Relaxed structures from a DFT study of interstitial Ar at the 90° Shockley partial in Si (Fd-3m)

They can include metastable forms and reference structures, such as a clean host or a free molecule. Learned potentials proposed many of the starting structures, and made any amorphous part.

The defect in the dipole's cell (ArSi576, charge -1, net moment 0.8 μB), relaxed in r2SCAN:
577
Lattice="18.8433 -18.9121 -0.0004 21.0148 18.9121 -0.0003 0 0 15.3992" pbc="T T T"
Si 23.084 -12.993 0.046
Si 18.679 -12.198 0.044
Si 25.257 -12.162 0.037
Si 11.937 -9.832 0.038
Si 18.638 -9.839 0
Si 14.175 -9.035 0.002
Si 9.705 -5.782 0.05
Si 26.256 9.066 0.003
Si 28.494 9.868 0.037
Si 15.172 12.159 0.04
Si 21.754 12.213 0.041
Si 17.344 12.998 0.046
Si 21.012 -16.151 0.107
Si 16.592 -15.34 0.11
Si 16.467 -12.98 0.054
Si 7.475 -6.648 0.055
Si 9.696 -3.367 0.07
Si 31.771 -2.867 0.104
Si 5.066 -2.746 0.111
Si 35.407 2.77 0.133
Si 8.649 2.895 0.128
Si 30.76 3.434 0.105
Si 4.344 3.567 0.104
Si 30.732 5.833 0.061
Si 32.965 6.687 0.058
Si 23.968 13.001 0.051
Si 17.248 15.349 0.105
Si 23.87 15.36 0.096
Si 19.422 16.163 0.106
Si 37.953 -0.391 0.196
Si 2.482 0.404 0.197
Si 4.739 -0.391 0.263
Si 35.699 0.405 0.253
Si 31.347 -0.571 0.48
Si 9.091 0.618 0.534
Si 29.056 -0.618 1.412
Si 11.36 0.626 1.423
Si 15.743 -0.397 1.687
Si 24.617 0.405 1.726
Si 26.368 -5.927 1.844
Si 26.43 -3.589 1.805
Si 13.148 -3.471 1.823
Si 19.886 -3.544 1.827
Si 28.651 -2.902 1.785
Si 15.446 -2.74 1.817
Si 22.117 -2.74 1.819
Si 22.372 -0.389 1.768
Si 18.001 0.395 1.75
Si 18.286 2.742 1.811
Si 24.94 2.752 1.832
Si 11.778 2.907 1.78
Si 13.993 3.591 1.797
Si 20.52 3.552 1.824
Si 14.057 5.929 1.839
Si 15.295 -9.833 1.932
Si 21.948 -9.843 1.919
Si 28.521 -9.803 1.864
Si 17.525 -9.052 1.919
Si 24.144 -9.038 1.907
Si 30.74 -6.801 1.862
Si 17.553 -6.691 1.876
Si 24.161 -6.695 1.866
Si 19.783 -5.902 1.867
Si 13.083 -5.849 1.88
Si 27.224 3.51 1.871
Si 20.634 5.911 1.864
Si 27.333 5.885 1.89
Si 16.263 6.699 1.863
Si 22.865 6.704 1.875
Si 9.688 6.794 1.858
Si 16.284 9.042 1.906
Si 22.899 9.067 1.918
Si 11.907 9.798 1.864
Si 18.479 9.853 1.916
Si 25.13 9.854 1.932
Si 17.717 -16.137 2.04
Si 19.909 -15.345 2.029
Si 13.1 -13.008 1.987
Si 19.793 -12.99 1.975
Si 15.325 -12.203 1.972
Si 21.989 -12.197 1.966
Si 10.814 -9.016 1.963
Si 10.826 -6.614 1.963
Si 32.913 -5.975 1.96
Si 6.317 -5.881 1.985
Si 32.846 -3.639 2.024
Si 6.244 -3.51 2.023
Si 34.981 -2.755 2.031
Si 8.466 -2.646 2.031
Si 31.975 2.676 2.044
Si 5.442 2.768 2.039
Si 34.198 3.532 2.03
Si 7.57 3.658 2.041
Si 7.509 5.989 1.968
Si 29.595 6.648 1.969
Si 29.608 9.048 1.965
Si 18.442 12.206 1.964
Si 25.106 12.224 1.97
Si 20.639 13.005 1.972
Si 20.535 15.36 2.023
Si 22.732 16.154 2.029
Si 1.413 -0.398 2.117
Si 39.022 0.413 2.115
Si 34.617 -0.404 2.198
Si 5.806 0.422 2.212
Si 8.086 -0.31 2.393
Si 32.332 0.326 2.373
Si 12.375 -0.306 3.418
Si 28.039 0.314 3.408
Si 25.741 -0.396 3.598
Si 14.668 0.403 3.587
Si 29.651 -3.752 3.734
Si 16.545 -3.54 3.749
Si 23.195 -3.531 3.742
Si 18.802 -2.751 3.748
Si 25.417 -2.74 3.719
Si 12.023 -2.645 3.74
Si 19.065 -0.4 3.688
Si 21.309 0.412 3.695
Si 15 2.744 3.713
Si 28.394 2.657 3.745
Si 17.22 3.536 3.739
Si 10.776 3.755 3.732
Si 18.638 -9.84 3.849
Si 25.227 -9.826 3.837
Si 27.423 -9.052 3.791
Si 20.853 -9.047 3.838
Si 14.194 -6.665 3.809
Si 20.88 -6.69 3.795
Si 27.424 -6.733 3.773
Si 29.644 -6.058 3.772
Si 16.446 -5.901 3.795
Si 23.094 -5.887 3.785
Si 21.594 2.761 3.752
Si 23.851 3.554 3.76
Si 17.328 5.892 3.781
Si 23.969 5.917 3.798
Si 10.783 6.06 3.771
Si 13.002 6.733 3.769
Si 19.541 6.7 3.793
Si 26.221 6.692 3.817
Si 13.005 9.053 3.79
Si 19.573 9.058 3.836
Si 15.199 9.836 3.831
Si 21.786 9.854 3.847
Si 16.564 -15.345 3.949
Si 16.461 -12.986 3.903
Si 23.087 -12.991 3.896
Si 18.675 -12.199 3.893
Si 25.259 -12.159 3.887
Si 11.93 -9.844 3.886
Si 14.167 -9.045 3.852
Si 7.474 -6.647 3.906
Si 9.704 -5.782 3.9
Si 9.695 -3.368 3.919
Si 30.727 3.387 3.923
Si 30.719 5.803 3.9
Si 32.951 6.669 3.905
Si 26.253 9.069 3.856
Si 28.492 9.869 3.888
Si 15.167 12.172 3.88
Si 21.753 12.214 3.891
Si 17.34 13.004 3.892
Si 23.968 13.004 3.9
Si 17.237 15.358 3.948
Si 23.87 15.362 3.946
Si 21.019 -16.15 3.959
Si 31.774 -2.881 3.97
Si 5.066 -2.744 3.961
Si 37.944 -0.39 4.043
Si 2.483 0.404 4.048
Si 35.368 2.763 3.966
Si 8.651 2.896 3.977
Si 4.349 3.569 3.956
Si 19.415 16.164 3.953
Si 4.739 -0.39 4.113
Si 35.685 0.404 4.104
Si 31.325 -0.601 4.367
Si 9.092 0.618 4.383
Si 29.053 -0.613 5.27
Si 11.361 0.626 5.272
Si 15.737 -0.399 5.539
Si 24.666 0.407 5.547
Si 28.645 -2.898 5.63
Si 22.406 -0.383 5.602
Si 17.994 0.395 5.604
Si 11.779 2.907 5.63
Si 13.994 3.589 5.646
Si 28.522 -9.801 5.713
Si 30.739 -6.793 5.706
Si 17.556 -6.69 5.724
Si 24.162 -6.693 5.714
Si 13.081 -5.852 5.729
Si 19.787 -5.898 5.715
Si 26.368 -5.923 5.692
Si 26.429 -3.584 5.652
Si 13.145 -3.473 5.673
Si 19.895 -3.54 5.674
Si 15.442 -2.742 5.667
Si 22.131 -2.733 5.664
Si 18.28 2.743 5.663
Si 24.968 2.751 5.67
Si 27.272 3.485 5.673
Si 20.51 3.554 5.677
Si 14.058 5.926 5.686
Si 20.631 5.912 5.715
Si 27.339 5.868 5.73
Si 16.262 6.7 5.709
Si 22.863 6.707 5.726
Si 9.689 6.795 5.708
Si 16.284 9.044 5.749
Si 11.906 9.803 5.711
Si 13.094 -13.015 5.835
Si 19.791 -12.991 5.823
Si 15.32 -12.207 5.82
Si 21.988 -12.196 5.814
Si 15.294 -9.836 5.78
Si 21.947 -9.843 5.767
Si 17.525 -9.052 5.768
Si 10.813 -9.021 5.811
Si 24.143 -9.036 5.756
Si 10.825 -6.618 5.812
Si 32.916 -5.98 5.812
Si 6.316 -5.876 5.833
Si 7.511 5.991 5.817
Si 29.597 6.635 5.812
Si 29.608 9.04 5.811
Si 22.898 9.07 5.768
Si 18.478 9.855 5.764
Si 25.126 9.861 5.781
Si 18.44 12.21 5.81
Si 25.105 12.229 5.82
Si 20.638 13.006 5.821
Si 17.704 -16.139 5.878
Si 19.9 -15.347 5.872
Si 32.855 -3.648 5.883
Si 6.244 -3.507 5.872
Si 34.985 -2.755 5.885
Si 8.466 -2.646 5.88
Si 31.957 2.662 5.882
Si 5.446 2.769 5.889
Si 34.182 3.525 5.875
Si 7.573 3.66 5.891
Si 20.532 15.361 5.869
Si 22.729 16.155 5.878
Si 1.409 -0.398 5.965
Si 39.015 0.411 5.963
Si 34.617 -0.407 6.054
Si 5.808 0.422 6.061
Si 8.088 -0.31 6.242
Si 32.333 0.32 6.234
Si 12.373 -0.304 7.268
Si 28.036 0.311 7.269
Si 25.743 -0.391 7.448
Si 14.665 0.405 7.438
Si 19.077 -0.401 7.531
Si 21.329 0.411 7.531
Si 27.423 -9.051 7.639
Si 20.881 -6.687 7.644
Si 27.424 -6.731 7.62
Si 29.644 -6.057 7.617
Si 16.447 -5.901 7.643
Si 23.096 -5.884 7.634
Si 29.649 -3.75 7.58
Si 16.547 -3.539 7.596
Si 23.199 -3.527 7.592
Si 18.805 -2.75 7.593
Si 25.423 -2.738 7.57
Si 12.023 -2.644 7.589
Si 14.998 2.746 7.566
Si 28.394 2.655 7.586
Si 21.603 2.762 7.592
Si 17.219 3.54 7.59
Si 23.858 3.554 7.594
Si 10.777 3.754 7.582
Si 17.327 5.896 7.631
Si 23.972 5.917 7.644
Si 10.783 6.058 7.62
Si 13.003 6.729 7.615
Si 19.54 6.701 7.644
Si 13.007 9.047 7.633
Si 16.462 -12.986 7.749
Si 23.087 -12.991 7.744
Si 18.676 -12.198 7.74
Si 25.259 -12.159 7.735
Si 11.93 -9.845 7.735
Si 18.64 -9.839 7.697
Si 25.227 -9.825 7.685
Si 14.168 -9.045 7.7
Si 20.853 -9.046 7.686
Si 14.196 -6.665 7.658
Si 9.705 -5.781 7.747
Si 30.721 5.802 7.747
Si 26.223 6.694 7.653
Si 19.572 9.059 7.685
Si 26.254 9.071 7.698
Si 15.202 9.827 7.679
Si 21.786 9.855 7.698
Si 28.491 9.876 7.728
Si 15.173 12.16 7.726
Si 21.753 12.214 7.74
Si 17.342 13.003 7.742
Si 21.018 -16.15 7.802
Si 16.566 -15.346 7.792
Si 7.473 -6.642 7.751
Si 9.695 -3.367 7.768
Si 31.776 -2.886 7.823
Si 5.066 -2.746 7.81
Si 35.371 2.759 7.808
Si 8.651 2.895 7.828
Si 30.73 3.381 7.771
Si 4.348 3.569 7.802
Si 32.951 6.668 7.754
Si 23.968 13.003 7.751
Si 17.242 15.356 7.8
Si 23.87 15.362 7.794
Si 19.418 16.164 7.803
Si 37.943 -0.391 7.894
Si 2.485 0.405 7.894
Si 4.74 -0.391 7.961
Si 35.682 0.401 7.96
Si 31.331 -0.606 8.23
Si 9.091 0.618 8.234
Si 29.054 -0.62 9.123
Si 11.36 0.626 9.124
Si 15.744 -0.395 9.386
Si 18.001 0.397 9.448
Si 24.661 0.408 9.394
Si 30.744 -6.812 9.543
Si 26.368 -5.926 9.541
Si 26.432 -3.587 9.503
Si 13.148 -3.469 9.521
Si 19.892 -3.541 9.522
Si 28.65 -2.907 9.484
Si 15.446 -2.739 9.515
Si 22.125 -2.734 9.51
Si 22.402 -0.386 9.451
Si 18.286 2.744 9.51
Si 24.955 2.756 9.511
Si 11.778 2.907 9.482
Si 27.239 3.513 9.482
Si 13.992 3.592 9.499
Si 20.521 3.553 9.522
Si 14.056 5.929 9.538
Si 15.296 -9.834 9.629
Si 21.948 -9.842 9.616
Si 28.521 -9.806 9.56
Si 17.526 -9.051 9.616
Si 24.143 -9.037 9.605
Si 17.556 -6.689 9.572
Si 24.161 -6.693 9.563
Si 19.786 -5.899 9.563
Si 13.085 -5.847 9.577
Si 20.634 5.912 9.563
Si 27.336 5.888 9.572
Si 16.262 6.7 9.561
Si 22.866 6.704 9.576
Si 29.594 6.666 9.643
Si 9.688 6.792 9.556
Si 16.283 9.044 9.602
Si 22.899 9.067 9.617
Si 11.908 9.789 9.554
Si 18.479 9.852 9.614
Si 25.13 9.854 9.631
Si 17.715 -16.138 9.72
Si 19.907 -15.345 9.717
Si 13.1 -13.013 9.682
Si 19.793 -12.99 9.671
Si 15.325 -12.205 9.667
Si 21.989 -12.196 9.662
Si 10.817 -9.012 9.659
Si 10.828 -6.611 9.66
Si 32.921 -6 9.656
Si 6.317 -5.881 9.684
Si 32.867 -3.672 9.721
Si 6.244 -3.51 9.723
Si 34.988 -2.758 9.736
Si 8.466 -2.647 9.73
Si 31.978 2.654 9.721
Si 5.441 2.767 9.738
Si 34.197 3.523 9.719
Si 7.57 3.657 9.74
Si 7.509 5.988 9.666
Si 29.608 9.061 9.651
Si 18.443 12.206 9.659
Si 25.106 12.224 9.669
Si 20.639 13.004 9.671
Si 20.536 15.36 9.718
Si 22.732 16.154 9.727
Si 1.416 -0.398 9.811
Si 39.026 0.413 9.806
Si 34.607 -0.409 9.91
Si 5.806 0.421 9.911
Si 8.085 -0.311 10.093
Si 32.311 0.295 10.12
Si 12.376 -0.305 11.118
Si 28.028 0.318 11.103
Si 25.737 -0.395 11.295
Si 14.669 0.404 11.287
Si 29.666 -3.798 11.412
Si 16.55 -3.533 11.446
Si 23.189 -3.532 11.438
Si 18.808 -2.747 11.442
Si 25.409 -2.743 11.413
Si 12.024 -2.645 11.439
Si 19.076 -0.397 11.379
Si 21.325 0.412 11.38
Si 15.001 2.746 11.414
Si 28.385 2.731 11.372
Si 21.606 2.761 11.444
Si 17.222 3.538 11.439
Si 10.775 3.755 11.432
Si 18.64 -9.837 11.546
Si 25.222 -9.832 11.534
Si 27.42 -9.061 11.488
Si 14.181 -9.027 11.549
Si 20.853 -9.047 11.535
Si 14.202 -6.652 11.507
Si 20.878 -6.689 11.492
Si 27.418 -6.743 11.468
Si 29.648 -6.095 11.455
Si 16.454 -5.892 11.492
Si 23.09 -5.89 11.482
Si 23.865 3.551 11.45
Si 17.328 5.894 11.481
Si 23.975 5.914 11.495
Si 10.782 6.06 11.47
Si 13.001 6.734 11.468
Si 19.542 6.7 11.493
Si 26.227 6.685 11.511
Si 13.004 9.053 11.487
Si 19.573 9.058 11.535
Si 15.201 9.829 11.533
Si 21.787 9.853 11.548
Si 16.586 -15.34 11.636
Si 16.467 -12.98 11.598
Si 23.084 -12.995 11.594
Si 18.679 -12.196 11.589
Si 25.256 -12.164 11.584
Si 11.946 -9.818 11.583
Si 7.475 -6.649 11.604
Si 9.705 -5.783 11.599
Si 9.696 -3.368 11.618
Si 35.399 2.767 11.649
Si 30.812 3.521 11.571
Si 30.743 5.89 11.575
Si 32.981 6.706 11.6
Si 26.256 9.064 11.551
Si 28.495 9.867 11.585
Si 15.172 12.162 11.582
Si 21.753 12.213 11.59
Si 17.345 12.995 11.59
Si 23.968 13.002 11.6
Si 17.25 15.346 11.644
Si 23.87 15.361 11.645
Si 21.012 -16.152 11.654
Si 31.803 -2.946 11.671
Si 5.066 -2.746 11.661
Si 37.959 -0.391 11.735
Si 2.482 0.403 11.745
Si 8.649 2.895 11.678
Si 4.344 3.566 11.652
Si 19.423 16.162 11.651
Si 4.738 -0.392 11.812
Si 35.709 0.407 11.794
Si 31.311 -0.711 12.101
Si 9.091 0.618 12.083
Si 28.897 -0.838 12.958
Si 11.361 0.626 12.972
Si 15.743 -0.397 13.237
Si 24.656 0.405 13.249
Si 26.362 -3.644 13.349
Si 28.591 -3.081 13.321
Si 22.401 -0.382 13.297
Si 18.003 0.396 13.299
Si 11.778 2.907 13.33
Si 13.994 3.591 13.347
Si 28.52 -9.803 13.412
Si 30.74 -6.799 13.407
Si 17.562 -6.678 13.423
Si 24.135 -6.722 13.413
Si 26.337 -5.97 13.391
Si 19.791 -5.893 13.414
Si 13.084 -5.849 13.429
Si 13.148 -3.47 13.372
Si 19.895 -3.536 13.372
Si 15.446 -2.74 13.365
Si 22.128 -2.733 13.361
Ar 29.865 1.509 13.408
Si 18.288 2.744 13.361
Si 24.967 2.752 13.37
Si 27.261 3.495 13.376
Si 20.521 3.552 13.374
Si 14.057 5.929 13.388
Si 20.635 5.911 13.414
Si 27.342 5.872 13.432
Si 16.262 6.7 13.411
Si 22.867 6.704 13.425
Si 9.687 6.794 13.407
Si 11.906 9.799 13.412
Si 13.132 -12.955 13.536
Si 19.787 -12.996 13.522
Si 15.352 -12.169 13.52
Si 21.982 -12.205 13.513
Si 21.937 -9.855 13.467
Si 15.312 -9.807 13.48
Si 24.131 -9.058 13.455
Si 10.817 -9.015 13.512
Si 17.539 -9.037 13.467
Si 10.828 -6.613 13.512
Si 32.922 -5.999 13.519
Si 6.318 -5.881 13.534
Si 7.508 5.989 13.517
Si 29.603 6.645 13.513
Si 16.283 9.044 13.454
Si 29.611 9.045 13.513
Si 22.9 9.067 13.467
Si 18.479 9.853 13.466
Si 25.131 9.853 13.481
Si 18.442 12.206 13.512
Si 25.106 12.223 13.519
Si 20.639 13.004 13.521
Si 17.705 -16.141 13.578
Si 19.899 -15.35 13.572
Si 32.874 -3.672 13.594
Si 6.245 -3.51 13.573
Si 35.004 -2.777 13.582
Si 8.466 -2.647 13.58
Si 5.441 2.767 13.588
Si 32.145 2.801 13.59
Si 34.328 3.605 13.585
Si 7.569 3.658 13.59
Si 20.535 15.36 13.57
Si 22.732 16.153 13.578
Si 1.413 -0.399 13.664
Si 34.666 -0.431 13.738
Si 39.02 0.411 13.661
Si 5.806 0.421 13.761
Si 8.086 -0.31 13.942
Si 32.434 0.352 13.883
Si 12.376 -0.304 14.967
Si 27.882 0.209 15.012
Si 14.668 0.405 15.136
Si 19.077 -0.401 15.231
Si 25.634 -0.44 15.187
Si 21.328 0.41 15.232
Si 27.421 -9.056 15.34
Si 20.87 -6.697 15.346
Si 27.42 -6.737 15.322
Si 29.647 -6.073 15.326
Si 16.451 -5.897 15.344
Si 23.081 -5.903 15.336
Si 29.654 -3.772 15.294
Si 23.169 -3.552 15.295
Si 16.548 -3.537 15.297
Si 25.384 -2.78 15.277
Si 18.806 -2.749 15.294
Si 12.024 -2.644 15.289
Si 15.001 2.746 15.264
Si 21.607 2.761 15.295
Si 17.223 3.538 15.289
Si 23.864 3.553 15.3
Si 10.775 3.754 15.281
Si 17.328 5.894 15.331
Si 23.974 5.915 15.346
Si 10.781 6.059 15.32
Si 13.001 6.733 15.318
Si 19.542 6.7 15.343
Si 13.004 9.052 15.339
Si 25.224 -9.829 15.386
Si 20.85 -9.052 15.388
Si 14.199 -6.658 15.359
Si 28.311 2.653 15.367
Si 26.227 6.687 15.36
Si 19.573 9.058 15.386
Si 15.201 9.827 15.386
Si 21.787 9.853 15.397
